Calculated properties

- Rb₃SbTe₄ in Pnma: r2SCAN+rVV10 magnetic moment per atom 0.00 μB/atom